ReMoS2Se2 (P3m1, No. 156) by PBE => D(E) averaged from about 0.2 eV below to about 0.2 eV above E_F 0.480 states/eV per atom